HSE run on C9H8N3O5SV (P21/m) finished: calculated electronic band gap = 1.41 eV
GW (G0W0@r2SCAN) run on LiErW2O8 (P2/c) (remark: 4f levels left out) finished: calculated electronic band gap = 5.66 eV
r²SCAN run on TaBe (Cmcm) finished: calculated electronic band gap = 0.00 eV
HSE run on C18H7F5 (C2/c) finished: calculated electronic band gap = 2.50 eV
r²SCAN run on Ga3Au4MgCa2 (P-4m2) finished: calculated electronic band gap = 0.00 eV
HSE run on BaPbB2O6 (R-3) finished: calculated electronic band gap = 3.55 eV
HSE run on Na3HBrCl (P21/m) finished: calculated electronic band gap = 3.89 eV
HSE run on PdCaO3 (Cmcm) finished: calculated electronic band gap = 2.50 eV